compound, space group, case, theory, ²⁷Al C_Q [MHz], Voronoi spin population of the atom [electrons]
wurtzite AlN, P63mc, "Mg on Al's site next to Zn on Al's site, charge 0, spin 1, about Cs symmetry, nucleus: Al with 4 N at 1.88 to 1.89 Å, 1.88 Å from the atom with the most spin, mean of 2 alike", PBEsol on HSE06 geometries, 2.57, 0.003